{"compound": "Sc2GeTe", "space_group": "P63/mmc", "method": "WC", "near-Fermi-level density of states (DOS, window half-width ≈ 0.2 eV) [states/eV per atom]": 0.221}
{"compound": "CaPtIn5", "space_group": "P4/mmm", "method": "HSE06", "near-Fermi-level density of states (DOS, window half-width ≈ 0.2 eV) [states/eV per atom]": 0.301}
{"compound": "indium(I) sulfide", "space_group": "R-3m", "method": "SOGGA", "near-Fermi-level density of states (DOS, window half-width ≈ 0.2 eV) [states/eV per atom]": 0.340}
{"compound": "MgCd3O4", "space_group": "I4/mmm", "method": "PBEsol", "near-Fermi-level density of states (DOS, window half-width ≈ 0.2 eV) [states/eV per atom]": 0.101}
{"compound": "Y3PdGa2", "space_group": "P4/mmm", "method": "TPSS", "near-Fermi-level density of states (DOS, window half-width ≈ 0.2 eV) [states/eV per atom]": 0.492}
{"compound": "HfPdAgAl", "space_group": "F-43m", "method": "r²SCAN+SOC", "near-Fermi-level density of states (DOS, window half-width ≈ 0.2 eV) [states/eV per atom]": 0.379, "⟨vF⟩ [10⁵ m/s]": 5.347}
{"compound": "In4NAs2Bi", "space_group": "R3m", "method": "LDA", "near-Fermi-level density of states (DOS, window half-width ≈ 0.2 eV) [states/eV per atom]": 0.166}
{"compound": "V5MoSi2", "space_group": "P-4m2", "method": "HSE12s+SOC", "remark": "doubtful: the average over energy may be far from the value at the Fermi level itself, and can even change the other way", "near-Fermi-level density of states (DOS, window half-width ≈ 0.2 eV) [states/eV per atom]": 0.959}